Crystal; Space group; System; Functional; Remark; Result
Ga4Al3N7; R3m; carbon-for-nitrogen substitution (site 7 of 7), dopant: C, 14.3%; mBEEF; doubtful; computed largest spacing between adjacent energy levels near the Fermi level 1.172 eV
CaCu2Al2; P4/nmm; (100) face, 8.3 Å thick film; DFT (r2SCAN); -; "average nearest-neighbor distance 2.538 Å; height difference between the highest and lowest nuclei in the film 7.227 Å; minimum atomic pair distance r_min 2.397 Å"
orthorhombic PtSi; -; (110) face, 4.5 Å thick film; HISS; doubtful: it includes the strain energy of another functional's geometry; surface energy γ 1.68 J m-2
LaCoBN; P4/nmm; carbon-for-boron substitution, 1/8 substitution; hybrid DFT (HSE06); -; substitution energy 1.00 eV